With PET-MAD-S 1.6 (machine-learned potential), we obtain for a neutral Ga self-interstitial in AlGa2InSb4 (space group P1) (relative to the pure elements, supercell of 32 atoms) a defect formation energy of 1.55 eV. With GGA-PBE, we obtain for a neutral Nb vacancy defect (3-fold site) in AlC2NbTi2 (space group P3m1) (relative to the pure elements, supercell of 48 atoms) a defect formation energy of 4.81 eV. Calculations on a neutral Cl vacancy in vacancy-ordered double perovskite Cs2SnCl6 (space group Fm-3m) (36-atom cell, from the pure elements) with SevenNet-0+D3(BJ) (machine-learned potential) yield a defect formation energy of 1.72 eV. Calculations on a neutral Zr vacancy defect (site 2 of 2) in a sheet of S4Se2Zr3 (relative to the pure elements, supercell of 27 atoms) with GGA-PBEsol (remark: doubtful) yield a defect formation energy of 8.60 eV. With SevenNet-0 (machine-learned potential), we obtain for a neutral Ge vacancy (site 2 of 2) in 4H-Ge (space group P63/mmc) (32-atom cell, from the pure elements) a defect formation energy of 1.08 eV. With GGA-PBE, we obtain for a neutral C vacancy defect in ordered Sn0.25Si0.75C (space group P-43m) (relative to the pure elements, supercell of 32 atoms) a defect formation energy of 2.62 eV. With GGA-PBEsol, we obtain for a neutral K-on-Ag antisite in AgI3KLi (space group Pmm2) (relative to the pure elements, supercell of 24 atoms) a defect formation energy of -1.92 eV. Calculations on a neutral Sn-on-Si antisite (site 9 of 9) in ordered Sn0.1Si0.9 (space group Cm) (Si-rich limit, 30-atom supercell) with BLYP (remark: doubtful: it includes the strain energy of another functional's geometry) yield a defect formation energy of -0.08 eV. Calculations on a neutral O interstitial defect in Cr2Se3 (space group R-3) (Se-rich limit, 30-atom supercell) with r2SCAN meta-GGA (remark: doubtful: it includes the strain energy of another functional's geometry) yield a defect formation energy of 0.07 eV. Calculations on a neutral H interstitial in GeSi3 (space group P1) (24-atom cell, Si-rich) with SCAN (remark: doubtful: it includes the strain energy of another functional's geometry) yield a defect formation energy of 1.64 eV. With PET-OMat-S (machine-learned potential), we obtain for a neutral Bi-on-Li antisite (site 4 of 4) in Ag2BiInLi4 (space group R3m) (relative to the pure elements, supercell of 32 atoms) a defect formation energy of 1.19 eV. With r2SCAN+D4, we obtain for a neutral P vacancy defect (site 3 of 5) in As2Ga4In3P5 (space group Cm) (relative to the pure elements, supercell of 28 atoms) a defect formation energy of 2.99 eV. Calculations on a neutral Hf-on-Zr antisite in ordered Hf0.5Zr0.5O2 (space group Pc) (relative to the pure elements, supercell of 24 atoms) with MACE-MPA-0+D3(BJ) (machine-learned potential) yield a defect formation energy of -0.63 eV. Calculations on a neutral Co vacancy in CoCl2 (space group C2/m) (36-atom cell, Co-rich) with PET-OMat-S (machine-learned potential) (remark: doubtful: it includes the strain energy of another functional's geometry) yield a defect formation energy of 1.17 eV. With DFT-LDA, we obtain for a neutral Hf vacancy defect (next to 6 Te) in ordered HfSe0.5Te1.5 (space group P3m1) (relative to the pure elements, supercell of 24 atoms) (remark: doubtful: it includes the strain energy of another functional's geometry) a defect formation energy of 3.46 eV. Calculations on a neutral S vacancy (site 1 of 4) in WMo3S8 (space group Pmm2) (24-atom cell, from the pure elements) with vdW-DF-cx (remark: doubtful: it includes the strain energy of another functional's geometry) yield a defect formation energy of 3.69 eV.